Calculated properties

Formula	Method	Nearest surface Pt distance from adsorbate O [Å]	Longest intra-adsorbate C-C bond length [Å]	d(C–O) in the adsorbate [Å]
CH3C(CH3)O adsorbed on Pt(111)	rev-vdW-DF2	2.18	1.50	1.24